First-principles data

Compound, Case, Functional, Remark, avg. bond length (stretching bonds) [angstrom]
"SiO₂(101) (α-cristobalite, 4.9 single silanols/nm²)", "band of the symmetric Mo-Cl stretch of Cl bonded to Mo (one mode per cell) at the reacting site after the step O-MoCl4* + N2H4 → O-MoCl3(NHNH2)* + HCl (earlier: MoCl5 binds at O-H and loses Cl as HCl), 1.6 nm² cell", GGA-PBEsol, the product may have lower forms, 2.262